{"formula": "rhombohedral Sc2Co4NiZn3", "sg": "R-3m", "xc": "r2SCAN meta-GGA", "largest atomic magnetic moment [Bohr magnetons]": 1.39, "magnetic polarization J [T]": 0.00, "spin polarization ratio at the Fermi energy (absolute value) [%]": 0.0, "energy by which FM order is favored over the best competing order [meV per magnetic atom]": -64}